First-principles data

interstitial H in amorphous In-Mg oxide (In:Mg = 5:1) (charge +1, as a hydroxyl whose O is bonded to In at 2.16 Å, In at 2.19 Å, In at 2.21 Å, with the next O 1.6 Å from H) was studied in DFT-r2SCAN (remark: a learned potential made the glass; this method's wavenumbers just missed their lab check), where its harmonic O-H stretching frequency equals 2853 1/cm, its r(O–H) equals 1.007 Å and its Bader charge of the hydrogen atom equals 0.62 e.

hydrogen interstitial in a-SnO2 (q = -1, O–H group with O–Sn = 2.04, 2.17 Å and H···O = 1.54 Å to the next O) was studied in DFT-r2SCAN (remark: a learned potential made the glass; this method's wavenumbers just missed their lab check), where its harmonic O-H stretching frequency equals 2710 1/cm, its r(O–H) equals 1.017 Å and its Bader charge of the hydrogen atom equals 0.64 e.

H_i in a-In-Si-O (In:Si = 14:1) (charge +1 (hydroxyl), O–In bond lengths 2.14, 2.19 and 2.46 Å, H to next O 1.58 Å) was studied in DFT-r2SCAN (remark: a learned potential made the glass; this method's wavenumbers just missed their lab check), where its harmonic O-H stretching frequency equals 2963 1/cm, its r(O–H) equals 1.003 Å and its Bader charge of the hydrogen atom equals 0.62 e.